Computed values

1. Mg2BaS3 (space group Cmcm): DFT-r2SCAN formation energy -1.72 eV/atom
2. SnI2Br2 (space group C2/c): r2SCAN+rVV10 formation energy -0.57 eV/atom
3. NaCs2Sb (space group Cmcm): r2SCAN+rVV10 formation energy -0.56 eV/atom
4. CdCu2SiTeS3 (space group Pmn21): DFT-r2SCAN formation energy -0.51 eV/atom
5. RhCuTe4 (space group P2/m): r2SCAN0 formation energy -0.37 eV/atom
6. OsSc3C4 (space group Immm): DFT-r2SCAN formation energy -0.55 eV/atom
7. cubic perovskite PbCsBr3: DFT-r2SCAN formation energy -1.48 eV/atom
8. V3BO6 (space group Pnma): r2SCAN+U+rVV10 formation energy -2.58 eV/atom
9. Nb5Si3 (space group I4/mcm): DFT-r2SCAN formation energy -0.74 eV/atom [observed: formation enthalpy -108 kcal/mol (298 K)]
10. Fe5SiO8 (space group P21/c): r2SCAN+U formation energy -1.91 eV/atom
11. Tm5RuIn4 (space group P4/mmm): DFT-r2SCAN formation energy -0.58 eV/atom
12. Ni16Mn6P7 (space group Fm-3m): DFT-r2SCAN formation energy -0.53 eV/atom
13. BaNaBO3 (space group C2/m): r2SCAN+rVV10 formation energy -2.79 eV/atom
14. NaSr2 (space group P4/nmm): DFT-r2SCAN formation energy 0.01 eV/atom
15. LaMg2Bi2 (space group P-3m1): DFT-r2SCAN formation energy -0.65 eV/atom
16. ThCr2Si2-type Co2LaSi2 (space group I4/mmm): DFT-r2SCAN formation energy -0.65 eV/atom